DFT results

| Compound | System | Theory | Remark | net Bader charge on the O atom involved in the reaction at the transition state [e] | net Bader charge on the Al atom involved in the reaction at the transition state [e] | net Bader charge on the F atom involved in the reaction at the transition state [e] | net Bader charge on the H atom involved in the reaction at the transition state [e] |
|---|---|---|---|---|---|---|---|
| pristine amorphous Al₂O₃ | etch step *AlF + HF(g) → *AlF-F + H (on 1 O) (HF splitting its H-F bond; once the site has reacted with 1 HF), at a site with one Al that starts bonded to F at 1.66, O at 1.71, O at 1.79 and O at 1.83 Å, 1.11 nm² cell | r2SCAN+rVV10 | one patch of a glass that a learned potential made; charges from the smooth valence density | -1.57 | 2.51 | -0.81 | 0.69 |